Sr3CoRuO6 in C2/c by r2SCAN+U => calculated smallest valence-to-conduction band separation at the same k-point 0.76 eV
triclinic Fe2ScSnO6 in P1 by r2SCAN+U => calculated smallest valence-to-conduction band separation at the same k-point 2.27 eV, calculated Eg (with SOC) 1.22 eV
MnPaSi2O8 in I-4m2 by HSE06 => calculated smallest valence-to-conduction band separation at the same k-point 1.18 eV
triclinic C12H21NO2 in P-1 by HSE06 => calculated smallest valence-to-conduction band separation at the same k-point 4.27 eV, calculated Eg (with SOC) 4.25 eV
monoclinic MgCm2VO6 in C2/m by r2SCAN+U => calculated smallest valence-to-conduction band separation at the same k-point 1.06 eV, calculated Eg (with SOC) 1.04 eV
tetragonal K2SrFeO4 in I-4 by HSE06 => calculated smallest valence-to-conduction band separation at the same k-point 3.11 eV
AgCl4F in C2/c by r2SCAN+rVV10 => calculated smallest valence-to-conduction band separation at the same k-point 1.55 eV
K2LiTaSe4 in Fddd by r2SCAN+rVV10 => calculated smallest valence-to-conduction band separation at the same k-point 2.39 eV, calculated Eg (with SOC) 2.38 eV